{"compound": "hafnium boride (HfB2)", "space_group": "P6/mmm", "system": "N_i center, under 1 bar of N2, if no compound forms", "method": "PBEsol on rescaled r2SCAN geometries", "remark": "not checked against measurements", "log10 of the equilibrium concentration of dissolved N in atoms per host atom at 100 °C": -52.0, "log10 of the equilibrium concentration of dissolved N in atoms per host atom at 400 °C": -30.7, "log10 of the equilibrium concentration of dissolved N in atoms per host atom at 800 °C": -20.8}
{"compound": "monoclinic As2Se3", "space_group": "P21/c", "system": "Rh_As center, on the 4e site with 3 Se neighbours at a mean 2.42 Å", "method": "DD-RSH-CAM", "remark": "less sure for a partly filled d or f shell", "(0/-1) CTL above the VBM [eV]": 1.45, "(0/-1) CTL below the CBM [eV]": 0.70}
{"compound": "amorphous In-Ga-Zn oxide (In:Ga:Zn = 1:2:1)", "system": "Ga atom (bonded to 5 O; 2.53 Å from the defect) at interstitial H (charge +1; as a hydroxyl; nearest metals Ga at 2.4 Å, Ga at 2.5 Å, Zn at 2.9 Å, In at 3.1 Å and Ga at 3.2 Å)", "method": "LAK on r2SCAN geometries", "remark": "such values missed their lab check; a learned potential made the glass", "⁷¹Ga quadrupole coupling C_Q (eQV_zz/h) [MHz]": -24.5}
{"compound": "amorphous gallium zinc oxide with an atomic Ga:Zn ratio of 1:2", "system": "O atom (neighbours Ga at 1.82 Å (which has 4 O), Ga at 1.82 Å (4 O), Zn at 1.93 Å (4 O)), defect-free, quenched sample 6, 1 eV broadening, energy scale calibrated to ZnO's measured peak", "method": "r2SCAN with a full core hole", "remark": "not checked against measurements; a learned potential made the glass", "σ_peak (O K-edge absorption, 1st of 2 peaks) [Mb]": 1.05, "O K-edge XANES peak height (absolute cross section, 2nd of 2 peaks) [Mb]": 1.08}
{"compound": "amorphous-phase ZnSnO3", "system": "reaction Sn-O + H2O → Sn-OH + H-O of one molecule with one Sn-O bond, at one 2.29 Å bond picked for a low product, with the attacked Sn bonded to 6 O, and the leaving O to 2 Zn and 2 Sn at angles of 97°, 102° and 133° to the bond", "method": "transition-state theory on r2SCAN+rVV10", "remark": "not checked against measurements; a learned potential made the glass; other bonds change too; the attacked bond doesn't fully break; no tunnelling or back reaction", "decadic logarithm of the kinetic prefactor in s⁻¹ with the zero-point vibrational term at 25 °C": 15.1, "decadic logarithm of the kinetic prefactor in s⁻¹ with the zero-point vibrational term at 400 °C": 14.1, "decadic logarithm of the kinetic prefactor in s⁻¹ with the zero-point vibrational term at 900 °C": 13.8}
{"compound": "fluorinated wurtzite ZnO(10-10), with 11.9 F per nm²", "system": "surface O atom (bonded to 4 Zn; 1.6 Å below the adsorbate-free surface's top heavy atom) beside intact adsorbed aniline, coverage 0.75 per nm²", "method": "r2SCAN+rVV10", "remark": "the surface is metastable, as it has a lower form; a bond of the surface opens", "minimum O–Zn bond length [Å]": 1.87, "length of the longest oxygen–zinc bond [Å]": 2.23}
{"compound": "[Ga(H2O)6]^3+ + C5H7NO4^2- = [Ga(C5H7NO4)(H2O)3]^+ + 3 H2O (aqueous)", "system": "ligand, in any protonation state: L-glutamate", "method": "ωB97M-V/SMD//B3LYP-D4 with 12 explicit outer waters", "remark": "this method missed its lab check; the method's mean absolute error on like measurements is 2.5 log units", "log10 of the complex formation constant at 25 °C": 10.8, "standard Gibbs free energy of reaction at 25 °C [kJ/mol]": -61.5}
{"compound": "surface reaction HCOOH* → HCO* + OH* on Rh(211) precovered with 1.7 (EtCp)/nm²", "system": "1.78 nm² cell", "method": "rev-vdW-DF2", "TS C···O distance (bond cleavage) [Å]": 1.97, "transition-state imaginary-mode wavenumber with immobile slab atoms, sign dropped [cm^-1]": 265, "net Bader charge of the adsorbate at the transition state [e]": -0.65, "ΔZPE‡ (forward) [eV]": -0.06}
{"compound": "In-Ga-Zn oxide (amorphous, 10:1:1 metal atomic ratio)", "system": "In atom (neighbours O at 2.05, 2.20 and 2.20 Å; nearest metal Zn at 2.90 Å; 2.78 Å from the defect) with the most spin in its sphere at an O vacancy holding one H (charge 0; as H on metal; the missing O was bonded to 3 In and 1 Ga; nearest metals Ga at 1.8 Å, In at 2.3 Å, In at 2.5 Å, In at 2.8 Å and In at 3.5 Å)", "method": "DFT-r2SCAN", "remark": "a learned potential made the glass; it may ionize in a larger cell; this form is never the stable one in HSE06", "s contribution to the local spin moment in the PAW sphere [electrons]": 0.209, "p-orbital spin population in the atom's PAW sphere [electrons]": 0.092, "d component of the site-projected spin magnetisation (PAW sphere) [electrons]": -0.001}
{"compound": "In-Ga-Zn oxide (amorphous, 4:1:1 metal atomic ratio)", "system": "O atom (bonded to 3 In and 1 Zn; 2.69 Å from the defect) at interstitial H (charge -1; as H on metal; nearest metals Zn at 1.6 Å, In at 1.9 Å, Ga at 2.8 Å, In at 2.9 Å and Ga at 3.0 Å)", "method": "LAK on r2SCAN geometries", "remark": "such values missed their lab check; a learned potential made the glass; usually not the lowest form at this charge; includes a lasting rearrangement of the glass", "¹⁷O quadrupole coupling C_Q (eQV_zz/h) [MHz]": 3.57}
{"compound": "gallium nitride (GaN)", "system": "Mn_Ga–Si_Ga complex, charge 0, spin 5/2, about Cs symmetry, nucleus: Ga with 4 N at 1.91 to 1.96 Å, 3.2 Å from the atom with the most spin, mean of 2 alike", "method": "DD-PBE0 on HSE06 geometries", "⁶⁹Ga quadrupolar coupling constant CQ [MHz]": -10.6, "atomic spin population (Voronoi partitioning) [electrons]": 0.010}
{"compound": "Mg/Cu(111) (single adatom, B step, triangular microfacet)", "method": "r2SCAN+rVV10", "remark": "this method missed its lab check on barriers", "diffusion barrier for hops on the terrace above the step [eV]": 0.023, "diffusion barrier for hopping along the lower step edge [eV]": 0.172, "E_hop for descent over the step (from the upper edge) [eV]": 0.447, "step-edge (Ehrlich–Schwoebel) barrier for interlayer hopping, descent saddle minus terrace saddle [eV]": 0.449, "step-descent barrier by exchange, from the upper step edge [eV]": 0.308, "Ehrlich–Schwöbel barrier via atomic exchange (saddle-point energy at the step minus that on the terrace) [eV]": 0.311}
{"compound": "α-phase Al2O3(0001) surface after hydroxylation, with an areal density of bridging OH of 15.3 nm⁻²", "system": "reaction O-SiMe3* + WF6 → O-WF5* + SiMe3F (inhibitor's displacement; following O-H* + SiMe3(NMe2) → O-SiMe3* + HNMe2; the grafted Si is bonded to one O of the surface), 1.37 nm² cell", "method": "RPBE//r2SCAN+rVV10", "remark": "not checked against measurements", "adsorption energy of the reactant before it reacts (negative values mean binding) [eV]": 0.18, "energy of the separated products relative to the separated reactants, at the best site found [eV]": -1.30}
{"compound": "gas-phase formation of MoBr3Cl and BBrCl2 from MoBr4 and BCl3 via ligand exchange", "method": "ωB97X-D3(BJ)", "r(Mo–Br) of the reacting bond in the first reactant [Å]": 2.36, "MBO(Mo–Br) for the reacting bond in the first reactant": 1.17, "net charge on the Mo atom in reactant 1 by Hirshfeld partitioning [e]": 0.49, "d(B–Cl) of the reacting bond in the second reactant [Å]": 1.74, "Mayer bond order of the reacting B-Cl bond in the second reactant": 1.33, "q(B) (Hirshfeld, second reactant) [e]": 0.16}
{"compound": "gaseous Ge(OEt)2", "system": "name: diethoxogermanium", "method": "binary-encounter-Bethe (BEB) theory on Hartree-Fock orbitals with an ωB97M-V threshold", "remark": "this method missed its lab check", "maximum total electron-impact ionization cross section [Å²]": 16.6}
{"compound": "clean (100)-oriented TiN surface", "system": "C atom (in C2H6ClSi; bonded to 3 H and Si; one of 2 alike) of reacted SiMe2Cl2 (split into C2H6ClSi (on Ti) and Cl (on Ti)), coverage 0.86 per nm²", "method": "r2SCAN ΔSCF on r2SCAN+rVV10 geometries", "remark": "its lab check passed, but had no case like this; other products may be lower; the hole is probably overscreened in this small cell", "EB(C 1s) (EF = 0, calibrated to one experimental line) [eV]": 284.37}
{"compound": "gaseous WOCl2", "system": "name: dichlorooxotungsten", "method": "binary-encounter-Bethe (BEB) theory on G0W0 levels//ωB97X-D3(BJ)", "remark": "not checked against measurements; a ground state's spin is unsure", "total EI cross section (70 eV) [Å²]": 12.9, "total EI cross section (100 eV) [Å²]": 12.6, "total EI cross section (200 eV) [Å²]": 10.0, "total EI cross section (500 eV) [Å²]": 5.90, "total EI cross section (1000 eV) [Å²]": 3.58}
{"compound": "amorphous In-Ga oxide (In:Ga = 3:1)", "system": "O atom (bonded to 4 In; 3.44 Å from the defect) at an O vacancy holding one H (charge +1; as H on metal; the missing O was bonded to 3 In; nearest metals In at 2.2 Å, In at 2.5 Å, In at 2.6 Å, In at 2.8 Å and Ga at 3.0 Å)", "method": "DFT-r2SCAN", "remark": "such values missed their lab check; a learned potential made the glass", "¹⁷O quadrupole coupling C_Q (eQV_zz/h) [MHz]": -1.40, "asymmetry ηQ of the quadrupole coupling tensor": 0.64}
{"compound": "SnF4(001)", "system": "reaction Sn(tfac)* + 3 F* → Sn vacancy + SnF3(tfac)(g) (tfac = trifluoroacetylacetonate) at a top Sn atom (originally bonded to 6 F), 1.65 nm² cell", "method": "ωB97M-V//r2SCAN+rVV10", "remark": "not checked against measurements", "ΔE_des of the etch product [eV]": 4.30}
{"compound": "hydroxylated m-HfO2(-111) with 2.3 terminal and 2.3 bridging OH groups per nm²", "system": "band of the O-H stretch of hydrogen-bonded OH bonded to two Hf (the lower in wavenumber of 2 such; one mode per cell) at the reacting site after the step O-H* + MoF6 → O-MoF5* + HF, 1.3 nm² cell", "method": "r2SCAN+rVV10", "remark": "not checked against measurements; other bonds also changed, which the equation doesn't show; the product may have lower forms", "infrared band strength per cell for out-of-plane polarisation [km/mol]": 30}
{"compound": "InSb (F-43m) with Cd on 1.56% of the In sites (2.3×10²⁰ cm⁻³)", "system": "periodic array of neutral dopants, at the undoped r2SCAN+rVV10 lattice, no spin-orbit coupling", "method": "TASK on r2SCAN geometries", "remark": "not checked against measurements", "εv − εF for the undoped host with a jellium background at matched hole concentration [eV]": 0.134}
{"compound": "monoclinic ZrO2", "system": "As_O center, on the O site with 3 Zr neighbours at a mean 2.09 Å, net spin 0 μB at charge +1 and 1 μB at charge 0, in a metastable form at charge +1", "method": "DFT-HSE06", "remark": "it has rearranged away from the named sites; one charge is never the lowest (negative U); such energies were too low in their lab check", "vertical emission energy for radiative electron capture at charge state +1 [eV]": 0.10, "vertical photoionization energy for electron emission from charge state 0 [eV]": 3.29}
{"compound": "tetragonal GeO2", "system": "Tc_Ge center, net spin 3 μB at charge 0 and 2 μB at charge -1", "method": "HISS", "remark": "such values missed their lab check", "luminescence band width at 0 K for capture of a hole by the defect with charge -1 [eV]": 0.58}
{"compound": "Nb_3 on β-Si3N4(10-10) (4.5 NH2 nm⁻² and 4.5 NH nm⁻²)", "system": "lowest form found, unreacted with the surface", "method": "rev-vdW-DF2", "remark": "the same calculation in r2SCAN+rVV10 missed its lab check; rests on an intact structure that is metastable against reacting with the surface; the program warned about an electronic state; the flat form isn't level", "Eb = (E_slab + n E_atom − E_cluster/slab)/n [eV]": 4.28}
{"compound": "Pd on Ti's site in amorphous TiSi", "system": "mean over sites", "method": "DFT-r2SCAN", "remark": "not checked against measurements; a learned potential made the glass; some hops differ from the host atom's; sites were chosen for an easy hop of the host's atom", "solute–vacancy binding energy for an adjacent Ti vacancy (positive = attraction) [eV]": -0.03}
{"compound": "SiO2(101) (α-cristobalite, 4.9 single silanols/nm²)", "system": "band of the bend of OH bonded to Si (mixed with the Si-O stretch of OH bonded to Si; motion of the slab's own bonds; one mode per cell) at the reacting site before the step O-H* + RuCp2 → O-Ru(C5H5)* + CpH, 1.6 nm² cell", "method": "DFT-PBEsol", "remark": "not checked against measurements", "infrared band strength per cell for out-of-plane polarisation [km/mol]": 11}
{"compound": "SiO2 on (110) silicon", "system": "Si dangling bond (backed by three Si, a centre of the Pb family) near the interface, 0.7 Å into the Si from interface 2, total charge 0, reaction: Si• + HF → Si-F + H", "method": "LC-ωPBE", "remark": "one path at one site in one model; an end point may not be fully relaxed; not checked against measurements", "reaction energy from isolated reactants to isolated products [eV]": 0.46}
{"compound": "Co(CH2CHCH2)(CO)3 + SiH2I2 → CoI(CO)3 + SiH2ICH2CHCH2 ligand-exchange transition state in the gas phase", "system": "triplet path", "method": "ωB97X-D3(BJ)", "r_Co–C (breaking bond) [Å]": 2.15, "Mayer bond order (MBO) of the Co–C bond being broken": 0.73, "r_Si–I (breaking bond) [Å]": 2.45, "Mayer bond order (MBO) of the Si–I bond being broken": 1.03, "interatomic distance R(Co-I) of the incipient bond [Å]": 3.01, "Mayer bond order of the forming Co-I bond": 0.26}
{"compound": "water attack with NH3 assistance cleaving the Si–O bond in Si(OH)2–O of the cyclic SiO2 model Si(OH)2O(SiH2O)4, aqueous", "system": "3 further explicit waters, etchant at 1 mol/L, associative path", "method": "ωB97M-V/SMD//B3LYP-D4", "remark": "this method missed its lab check; the change with temperature is unreliable", "overall free-energy barrier ΔG‡ (80 °C, largest climb from the reactants or any earlier minimum) [kJ/mol]": 67.8, "log10 of the Eyring rate constant per bond (s⁻¹) at 80 °C and 1 M etchant": 2.8}
{"compound": "O vacancy near the interface of SiO2 deposited on the polar faces of Al0.25Ga0.75N", "system": "1.4 Å into the amorphous SiO2 from interface 1, the metal face, (0001), of Al0.25Ga0.75N against SiO2, at a site bonded to 1 Ga + 2 Si", "method": "DFT-HSE06", "remark": "one site in one model; a metastable level; includes a wider rearrangement of the stack; the carrier is trapped on other atoms nearby; not converged with the cell's size; this method missed its lab check", "ε(+1/0) − E_VBM, a-SiO2 [eV]": 3.80, "trap depth below the conduction band of amorphous SiO2, +1/0 transition [eV]": 3.67}
{"compound": "aluminum nitride (AlN)", "system": "C_N–Hf_Al complex, charge +1, spin 1/2, about C3v symmetry, nucleus: C with 3 Al at 1.97 Å and 1 Hf at 2.09 Å, part of the defect and with the most spin", "method": "DFT-HSE06", "¹³C Fermi contact term a [MHz]": 55.8, "dipolar ¹³C hyperfine coupling constant T (A∥ = a_iso + 2T) [MHz]": 59.0, "atomic spin population (Voronoi partitioning) [electrons]": 0.651, "atomic s spin population ρs (PAW sphere) [electrons]": 0.019, "p-orbital spin population in the atom's PAW sphere [electrons]": 0.336}
{"compound": "ZrSiO4", "space_group": "I41/amd", "system": "Al_Si–V_O complex, charge +2, spin 1/2, about C1 symmetry, nucleus: Zr with 8 O at 2.13 to 2.32 Å, 4.73 Å from the atom with the most spin", "method": "DD-PBE0 on HSE06 geometries", "remark": "the isotropic part is numerically unsure by about 3 MHz; the isotropic part lacks core polarization", "a_iso(⁹¹Zr) [MHz]": -0.62}